Computed values

Q: What does B2GP-PLYP-D3(BJ)//ωB97X-D3(BJ) give for the reaction SiOBr(g) → SiBr(g) + O(g) (remark: not checked against measurements)?
A: The BDE at 0 K is 5.61 eV.

Task: estimate the r2SCAN meta-GGA result for silver at an interstitial site in alpha-GaN.
Answer: shortest Ag–N bond length, q = +1 2.07 Å

Task: estimate the r2SCAN molecular dynamics result for the recoil ejection of H3O from the surface of α-quartz SiO2(0001) with 9.7 geminal silanols per nm², then modified (added HCl: 4.2 per nm²) (kick along the outward normal to the group H3O as a whole, which has no covalent bonds to the surface and whose O is outermost, 1.44 nm² cell at 0 K, one trajectory after a recoil of 7.099 eV).
Answer: PE gain (t = 6.37 fs) 0.28 eV, PE gain (t = 12.84 fs) 0.91 eV, PE gain (t = 19.56 fs) 1.62 eV, PE gain (t = 25.76 fs) 2.15 eV, PE gain (t = 33.71 fs) 2.70 eV and PE gain (t = 40.41 fs) 3.03 eV

Q: What does r2SCAN on HSE06 geometries give for interstitial N in β-Si3N4 (P63/m) (charge -2, spin 1/2, about C1 symmetry, nucleus: Si with 4 N at 1.70 to 1.76 Å, 2.89 Å from the atom with the most spin) (remark: this charge is never the stable one; the isotropic part lacks core polarization)?
A: The A_iso(²⁹Si) is 6.85 MHz and the ²⁹Si dipolar hyperfine coupling T (A∥ = a_iso + 2T) is -0.55 MHz.

Q: What does r2SCAN+rVV10 give for the reaction O-H* + MoCl5 → O-MoCl4* + HCl at a full inhibitor layer of methanesulfonic acid (bound by MeSO3H + OH* → CH3SO3* + H2O; 3.6 per nm²) on OH-terminated amorphous Al2O3 (7.2 OH nm⁻²) (in-plane cell area 1.11 nm²) (remark: a surface atom is drawn up, over an unknown barrier; an unconfirmed saddle; one patch of a glass that a learned potential made; other bonds change too; the slab has a lower form)?
A: The r‡(H–Cl) for the reacting atoms is 1.53 Å, the r‡(Mo–O) for the reacting atoms is 1.87 Å, the r‡(O–H) for the reacting atoms is 1.24 Å and the r‡(Mo–Cl) for the reacting atoms is 2.81 Å.

Task: estimate the TASK on r2SCAN geometries result for 3C-SiC (space group F-43m) with 0.926% of the C atoms replaced by As (4.5×10²⁰ cm⁻³) (periodic neutral impurities, r2SCAN lattice of the undoped host, spin-orbit coupling neglected) (remark: not checked against measurements).
Answer: calculated host bandgap before doping 1.990 eV

Q: What does PBE0-D3(BJ)/SMD//B3LYP-D4 with 12 explicit outer waters give for the displacement of 3 H2O from [Co(H2O)6]²⁺(aq) by C3H5NO2S²⁻(aq) to form [Co(C3H5NO2S)(H2O)3](aq) (ligand, in any protonation state: L-cysteinate) (remark: the same calculation in ωB97M-V/SMD missed its lab check; the method's mean absolute error on like measurements is 2.2 log units)?
A: The log K for binding at 25 °C is 14.1.

Task: estimate the DD-RSH-CAM result for molybdenum incorporated on the dysprosium sublattice in cubic Dy2O3 (No. 206) (at the 8a Wyckoff position with 6 O nearest neighbours, average distance 2.28 Å) (remark: less sure for a partly filled d or f shell; the host's gap may be too wide).
Answer: acceptor ionization energy (-/0) 6.56 eV and transition level ε(-/0) measured down from the CBM 0.17 eV